Simulation summary

1. LuCmO3 in R-3: DFT (r2SCAN) formation energy -3.63 eV/atom
2. Sm4Sc22Au7 in R-3, #148: DFT (r2SCAN) formation energy -0.40 eV/atom
3. ThIr2B2 in Fddd, #70: DFT (PBEsol) formation energy -0.72 eV/atom
4. MgCu2-type cerium dialuminide: DFT (r2SCAN) formation energy -0.52 eV/atom [observed: formation enthalpy = -42 kcal/mol (298 K)]
5. BiGaO3 in Cm, #8: rev-vdW-DF2 formation energy -1.64 eV/atom
6. dolomite calcium magnesium carbonate in R-3, #148: DFT (r2SCAN) formation energy -2.33 eV/atom [observed: formation enthalpy = -2324.5 kJ/mol (dolomite, 298 K)]
7. Li2SnS3 in C2/c: DFT (r2SCAN) formation energy -1.04 eV/atom
8. Li2SrMgF6 in R3, #146: hybrid DFT (HSE06) formation energy -3.48 eV/atom
9. thortveitite-type manganese pyrovanadate: PBE+U formation energy -2.36 eV/atom
10. NaLiIn2Sn2 in P-4m2: DFT (r2SCAN) formation energy -0.27 eV/atom
11. W2MoSi6 in C2/m, #12: DFT (PBE) formation energy -0.39 eV/atom
12. CsSnBSe3 in Pm, #6: r2SCAN+rVV10 formation energy -0.62 eV/atom
13. Cs3VCl2F4 in P4/mmm, #123: r2SCAN+U formation energy -2.82 eV/atom
14. Lu2O(SeO3)2 in P4_2/ncm, #138: hybrid DFT (HSE06) formation energy -2.16 eV/atom
15. NbNiGa in Cmcm: DFT (PBE) formation energy -0.38 eV/atom
16. TlGaAlF7 in C2/m, #12: r2SCAN+rVV10 formation energy -3.14 eV/atom
17. Mn3IrN in P-4m2, #115: DFT (PBE) formation energy -0.28 eV/atom
18. Be4P2Se in I-4m2, #119: r2SCAN+rVV10 formation energy -0.50 eV/atom
19. LiMgCl3 in Cmc2_1, #36: DFT (PBE) formation energy -1.85 eV/atom
20. CaHg2 in I4/mmm, #139: DFT (r2SCAN) formation energy -0.50 eV/atom [observed: CaHg2 (phase not stated): formation enthalpy = -169 kJ/mol (298 K, Knudsen effusion mass spectrometry)]
21. LiMnVO5 in P-6, #174: r2SCAN+U formation energy -2.15 eV/atom
22. Mn4As2Te in R-3m, #166: hybrid DFT (HSE06) formation energy -0.55 eV/atom
23. LuVF6 in Imma: r2SCAN+U formation energy -3.74 eV/atom
24. Zr2SBr2 in R3m, #160: r2SCAN+rVV10 formation energy -1.68 eV/atom